Calculated properties

Q: What does r2SCAN+rVV10 give for a neutral Ta-on-Li antisite in LiTaIrAl (F-43m) (32-atom cell, from the pure elements)?
A: The formation enthalpy is 2.24 eV.

Task: estimate the GGA-PBEsol result for a neutral Ni vacancy (next to 5 Co and 7 Ni) in Co7Ni5 (Pmm2) (36-atom cell, Ni-rich).
Answer: formation enthalpy 1.92 eV

Task: estimate the GGA-PBEsol result for a neutral Se vacancy (next to 2 Bi and 1 In) in Bi2InSe4I (C2/m) (24-atom cell, from the pure elements).
Answer: formation enthalpy 1.71 eV

Q: What does r²SCAN give for neutral carbon at an interstitial site in tetragonal ZnAu4Sr2Ge3 (P-4m2) (supercell size: 30 atoms, reference: pure elements)?
A: The formation enthalpy is 3.11 eV.

Task: estimate the GGA-PBEsol result for a neutral iron monovacancy (next to 6 Co and 2 Ni) in orthorhombic NiCo3Fe4 (Pmmm) (supercell size: 32 atoms, reference: pure elements).
Answer: formation enthalpy 1.53 eV

Q: What does GGA-PBEsol give for a neutral palladium-on-platinum antisite defect (site 2 of 2) in monoclinic Pd2Pt3Ba8 (C2/m) (supercell size: 26 atoms, reference: pure elements)?
A: The formation enthalpy is 0.56 eV.

Task: estimate the r²SCAN result for a neutral As vacancy (site 1 of 2) in Ga5NAs4 (Imm2) (30-atom cell, from the pure elements).
Answer: formation enthalpy 2.98 eV

Q: What does GGA-PBEsol give for a neutral Ca-on-Sr antisite (14-fold site) in Sr4CaAl9 (R-3m) (28-atom cell, from the pure elements)?
A: The formation enthalpy is -0.05 eV.

Task: estimate the r2SCAN+rVV10 result for a neutral Al-on-In antisite (site 2 of 3) in In3Ga2Al3As8 (Cm) (48-atom cell, from the pure elements) (remark: doubtful: it includes the strain energy of another functional's geometry).
Answer: formation enthalpy -0.61 eV

Task: estimate the HSE result for a neutral selenium monovacancy (site 6 of 7) in trigonal W3TaSSe7 (P3m1) (supercell size: 36 atoms, reference: pure elements) (remark: doubtful: it includes the strain energy of another functional's geometry).
Answer: formation enthalpy 3.36 eV

Task: estimate the r2SCAN-L result for a neutral native selenium interstitial in trigonal Mo4SSe6Te (P3m1) (supercell size: 48 atoms, reference: pure elements) (remark: doubtful: it includes the strain energy of another functional's geometry).
Answer: formation enthalpy 2.66 eV

Q: What does r²SCAN give for a neutral indium-on-phosphorus antisite defect (next to 4 In) in monoclinic AlIn6P2As5 (Cm) (supercell size: 42 atoms, reference: pure elements)?
A: The formation enthalpy is 2.55 eV.

Q: What does PET-OMat-S (machine-learned potential) give for a neutral gallium monovacancy in tetragonal GaPt2Mg (I4/mmm) (supercell size: 32 atoms, reference: pure elements)?
A: The formation enthalpy is 1.10 eV.

Q: What does r2SCAN+SOC give for a neutral platinum-on-magnesium antisite defect (next to 7 Pt and 1 Rh) in trigonal Pt2RhMg3 (P-3m1) (supercell size: 48 atoms, reference: pure elements) (remark: doubtful: it includes the strain energy of another functional's geometry)?
A: The formation enthalpy is 1.90 eV.

Task: estimate the HSE result for a neutral Mg vacancy in CaMg2Rh (Cmcm) (32-atom cell, from the pure elements) (remark: doubtful: it includes the strain energy of another functional's geometry).
Answer: formation enthalpy 1.70 eV

Task: estimate the r2SCAN+SOC result for a neutral zirconium monovacancy in a sheet of ZrTe3 (32-atom host supercell, Te-rich regime) (remark: doubtful: it includes the strain energy of another functional's geometry).
Answer: formation enthalpy 1.44 eV

Q: What does MACE-MPA-0 (machine-learned potential) give for a neutral iridium-on-zinc antisite defect in rhombohedral ZnIr3Y2 (R-3m) (supercell size: 24 atoms, reference: pure elements)?
A: The formation enthalpy is -0.77 eV.

Q: What does r2SCAN+D3(BJ) give for a neutral Zr vacancy (next to 3 S and 3 Se) in Zr2Sn3S5Se5 (P3m1) (45-atom cell, from the pure elements)?
A: The formation enthalpy is 7.29 eV.

Q: What does HSE give for a neutral native silicon interstitial in monoclinic ordered Sn0.0625Ge0.1875Si0.75 (Cm) (supercell size: 48 atoms, reference: pure elements) (remark: doubtful: it includes the strain energy of another functional's geometry)?
A: The formation enthalpy is 3.06 eV.

Q: What does SCAN+rVV10 give for a neutral Te vacancy (3-fold site) in Cr4AlTe8 (F-43m) (26-atom cell, from the pure elements) (remark: doubtful: it includes the strain energy of another functional's geometry)?
A: The formation enthalpy is 1.71 eV.

Task: estimate the HSE result for a neutral palladium monovacancy in tetragonal Zn5PdMg2 (I4/mmm) (supercell size: 32 atoms, reference: pure elements) (remark: doubtful: it includes the strain energy of another functional's geometry).
Answer: formation enthalpy 2.09 eV

Q: What does HSE give for a neutral indium-on-silver antisite defect (site 1 of 3) in tetragonal AlIn3Ag4Sr2 (P-4m2) (supercell size: 30 atoms, reference: pure elements) (remark: doubtful: it includes the strain energy of another functional's geometry)?
A: The formation enthalpy is -0.36 eV.

Task: estimate the GGA-PBEsol result for a neutral In vacancy (site 2 of 2) in In3GaSb4 (I-42m) (40-atom cell, from the pure elements) (remark: doubtful).
Answer: formation enthalpy 2.02 eV

Task: estimate the AM05 result for a neutral magnesium monovacancy (next to 10 Mg, 1 Si and 1 Zn) in hexagonal ZnMg14Si (P-6m2) (supercell size: 32 atoms, reference: pure elements) (remark: doubtful: it includes the strain energy of another functional's geometry).
Answer: formation enthalpy 0.80 eV